Simulation summary

[rev-vdW-DF2//r2SCAN+rVV10] a-SiO2 with an OH site density of 4.1 sites/nm², reaction [C5H13O2Si]* + Ru(tmm)(CO)3 → [C5H13O2Si]Ru(tmm)(CO)2* + CO (Ru(tmm)(CO)3 = tricarbonyl(trimethylenemethane)ruthenium) at a full inhibitor layer of trimethoxy(propyl)silane (bound by Si(nPr)(OMe)3 + H* → SiC5H13O2* + CH4O; 2.8 per nm²), less one molecule per cell,, A = 1.45 nm² per cell (remark: not checked against measurements; an unconfirmed saddle; one patch of a glass that a learned potential made; the slab has a lower form): ETS − E(separated reactants) = 1.37 eV, Ea from the adsorbed state = 2.14 eV